Task: estimate the Boltzmann equation in PET-MAD, on a structure that the potential relaxed and DFT didn't result for CaSn4Te5 (I4/m) (temperature: 300).
Answer: share of the lattice thermal conductivity that is tunnelling between modes at 300 K by the Boltzmann equation in a learned potential 27.80 %, share of the heat-carrying phonons' scattering that is by four-phonon collisions at 300 K by the Boltzmann equation in a learned potential 32.1 %, free path beyond which half of the heat is carried at 300 K by the Boltzmann equation in a learned potential 3.8 nm, lattice thermal conductivity along a at 300 K by the Boltzmann equation in a learned potential 1.24 W/(m K), lattice thermal conductivity along b at 300 K by the Boltzmann equation in a learned potential 1.24 W/(m K) and lattice thermal conductivity along c at 300 K by the Boltzmann equation in a learned potential 1.91 W/(m K)

Task: estimate the Boltzmann equation in PET-MAD, on a structure that the potential relaxed and DFT didn't result for Co2MgSb3TiV (P3m1) (temperature: 300).
Answer: share of the lattice thermal conductivity that is tunnelling between modes at 300 K by the Boltzmann equation in a learned potential 7.19 %, share of the heat-carrying phonons' scattering that is by four-phonon collisions at 300 K by the Boltzmann equation in a learned potential 11.7 %, free path beyond which half of the heat is carried at 300 K by the Boltzmann equation in a learned potential 18.9 nm, lattice thermal conductivity along a at 300 K by the Boltzmann equation in a learned potential 3.30 W/(m K), lattice thermal conductivity along b at 300 K by the Boltzmann equation in a learned potential 3.30 W/(m K) and lattice thermal conductivity along c at 300 K by the Boltzmann equation in a learned potential 1.98 W/(m K)

Task: estimate the Boltzmann equation in PET-MAD, on a structure that the potential relaxed and DFT didn't result for CsTiMoAsO8 (P3) (temperature: 300).
Answer: share of the lattice thermal conductivity that is tunnelling between modes at 300 K by the Boltzmann equation in a learned potential 32.25 %, share of the heat-carrying phonons' scattering that is by four-phonon collisions at 300 K by the Boltzmann equation in a learned potential 19.4 %, free path beyond which half of the heat is carried at 300 K by the Boltzmann equation in a learned potential 2.6 nm, lattice thermal conductivity along a at 300 K by the Boltzmann equation in a learned potential 1.25 W/(m K), lattice thermal conductivity along b at 300 K by the Boltzmann equation in a learned potential 1.25 W/(m K) and lattice thermal conductivity along c at 300 K by the Boltzmann equation in a learned potential 0.50 W/(m K)

Task: estimate the Boltzmann equation in PET-MAD, on a structure that the potential relaxed and DFT didn't result for Cu6Se4TaTe4V (F-43m) (temperature: 300).
Answer: share of the lattice thermal conductivity that is tunnelling between modes at 300 K by the Boltzmann equation in a learned potential 2.00 %, share of the heat-carrying phonons' scattering that is by four-phonon collisions at 300 K by the Boltzmann equation in a learned potential 9.0 %, free path beyond which half of the heat is carried at 300 K by the Boltzmann equation in a learned potential 134.4 nm, lattice thermal conductivity along a at 300 K by the Boltzmann equation in a learned potential 5.22 W/(m K), lattice thermal conductivity along b at 300 K by the Boltzmann equation in a learned potential 5.22 W/(m K) and lattice thermal conductivity along c at 300 K by the Boltzmann equation in a learned potential 5.22 W/(m K)